First-principles data

low-cristobalite SiO2(101) (single-silanol coverage: 4.9 nm⁻²), band of the Si-O stretch of OH bonded to Si (mixed with the motion of the slab's own bonds; 3 modes per cell) at the reacting site before the step O-HfBr3* + H2O → O-HfBr2(OH)* + HBr (earlier: HfBr4 binds at O-H and loses Br as HBr), slab model with a cell area of 1.6 nm² / GGA-PBEsol / mean bond length ⟨r⟩ of the stretching bonds: 1.633 Å